compound; symmetry; system; method; result; measured
Ag3Na5O4; I4/mmm; -; PBE; "ρ 4.228 g/cm3; average nearest-neighbor distance 2.193 Å; a-axis length 6.882 Å; unit-cell edge length c 8.335 Å; avg. NN distance at the Ag site (2 neighbors) 2.068 Å"; -
CoFe2O4; Fd-3m; +1% biaxial strain in the (001) plane; PBEsol; "ρ 6.018 g/cm3; average nearest-neighbor distance 1.899 Å; shortest Co–neighbor distance in the first coordination shell 1.891 Å; longest Co–neighbour distance in the first coordination sphere 1.891 Å; lattice strain Δd/d_0 of the (001) planes -1.459 %"; unstrained CoFe2O4 (spinel, Fd-3m): density 5.29 g/cm³ (X-ray density)
Hf4C3N; Pm-3m; -; PBEsol; "ρ 13.23 g/cm3; average nearest-neighbor distance 2.289 Å; a-axis length 4.577 Å; avg. NN distance at the Hf site (6 neighbors) 2.289 Å"; -
KO4Cl; F-43m; -; PBE; "ρ 2.071 g/cm3; average nearest-neighbor distance 1.755 Å; a-axis length 7.631 Å; avg. NN distance at the K site (12 neighbors) 3.201 Å"; density 2.177 g/cm³ (cubic, 613 K, X-ray density, X-ray powder diffraction), a = 7.47 Å (cubic KClO4 type, form stable above 295 C)